O vacancy with added F near the amorphous HfO2/amorphous InGa3Zn2O8 interface, in the amorphous HfO2, 5.8 Å away from interface 1 by HSE06 (remark: one site in one model; a lower structure may be missing; not checked against measurements) => binding energy (positive if bound) relative to interstitial F 4.0 Å into the amorphous HfO2 (Fermi level at the VBM of amorphous InGa3Zn2O8) -1.63 eV, binding energy (positive if bound) relative to interstitial F 4.0 Å into the amorphous HfO2 (Fermi level at mid-gap of amorphous InGa3Zn2O8) 1.23 eV, binding energy (positive if bound) relative to interstitial F 4.0 Å into the amorphous HfO2 (Fermi level at the CBM of amorphous InGa3Zn2O8) 1.41 eV